Compound & Space group & Theory & Result \\
\hline
Ag3S8TiY3 & R-3m, rhombohedral & r2SCAN meta-GGA & n(Ag 4d) per atom summed over filled states 9.9; VBM-referenced center of mass of the occupied Ag 4d partial DOS -2.88 eV; n(Y 4d) per atom summed over filled states 1.8; n(Ti 3d) per atom summed over filled states 2.5; VBM-referenced center of mass of the occupied Ti 3d partial DOS -3.08 eV; n(S 3p) per atom summed over filled states 4.8 \\
Cu2Ga4Hf3 & Cm, monoclinic & r2SCAN meta-GGA & n(Hf 5d) per atom summed over filled states 3.1; occupied Hf 5d band centre relative to EF -2.25 eV; n(Cu 3d) per atom summed over filled states 9.6; occupied Cu 3d band centre relative to EF -3.58 eV; n(Ga 4s) per atom summed over filled states 1.0; occupied Ga 4s band centre relative to EF -7.31 eV \\